DFT results

formula, symmetry, case, theory, instantaneous local moment along one axis by DMFT on the frontier bands [μB]
AgRuO4, No. 88, "bands: r2scan, kelvin: 600", r2SCAN+DMFT on the frontier bands at 600 K, 0.99
LiNiO2, C2/m, "bands: r2scan, kelvin: 600", r2SCAN+DMFT on the frontier bands at 600 K, 1
MgRuO4, P2/c, "bands: r2scan, kelvin: 600", r2SCAN+DMFT on the frontier bands at 600 K, 1.97
alpha-Sr2CrO4, I4/mmm, "bands: r2scan, kelvin: 600", r2SCAN+DMFT on the frontier bands at 600 K, 1.98
CaCrO3, No. 62, "u: 2.7, j: 0.47, bands: r2scan, kelvin: 600", r2SCAN+DMFT on the frontier bands at 600 K with U = 2.7 eV and J = 0.47 eV, 1.93